Computed values

With r2SCAN, we obtain for neutral v_Ba in tetragonal Ba2MgAl7 (P-4m2) (30-atom cell) a density of states within about 0.4 eV of the Fermi level of 0.328 states/eV per atom.

Calculations on C_B (site 3 of 3) in monoclinic Ti2B3 (C2/c) (1 in 30) with HSE06 yield a density of states within about 0.4 eV of the Fermi level of 0.206 states/eV per atom.

Calculations on monoclinic TaNb4Se2S2 (C2/m) with rMS-RPBEl yield a density of states within about 0.4 eV of the Fermi level of 0.503 states/eV per atom.

With SCAN+rVV10, we obtain for tetragonal Nb4NiP (P4/mcc) a density of states within about 0.4 eV of the Fermi level of 0.785 states/eV per atom.

Calculations on monoclinic Ru2Cu3Al5 (C2/m) with HSE06 yield a density of states within about 0.4 eV of the Fermi level of 0.236 states/eV per atom.

Calculations on monoclinic Au7Al5 (C2/m) with PBEsol yield a density of states within about 0.4 eV of the Fermi level of 0.261 states/eV per atom.

With MS0, we obtain for monoclinic Y4SbBi3 (P2/c) (remark: doubtful) a density of states within about 0.4 eV of the Fermi level of 0.134 states/eV per atom.

With WC, we obtain for Ag_Pd in cubic BaSr3Pd (Pm-3m) (25% Ag) a density of states within about 0.4 eV of the Fermi level of 0.901 states/eV per atom.

Calculations on neutral v_Sr in tetragonal SrNi2Si2 (I4/mmm) (25-atom cell) with HISS yield a density of states within about 0.4 eV of the Fermi level of 0.401 states/eV per atom.

With HSE06, we obtain for trigonal NbW3Se6Te2 (P3m1) a density of states within about 0.4 eV of the Fermi level of 0.194 states/eV per atom.

Calculations on FeSbO4 (Cmmm) with LDA yield a density of states within about 0.4 eV of the Fermi level of 0.412 states/eV per atom, a spin polarisation near the Fermi level of -34.05 % and a largest spin moment on one atom of 3.762 μB.

With HSE06, we obtain for neutral In_Ni in trigonal La2Pt3NiIn2 (P3m1) (32-atom cell) a density of states within about 0.4 eV of the Fermi level of 0.440 states/eV per atom.